Formula, Space group, Functional, Static relative permittivity
Ag2SnF7, C2/c, r2SCAN and HSE06, 12.9
Ag2HgGeTe3S, Cm, r2SCAN and r2SCAN+rVV10, 16.4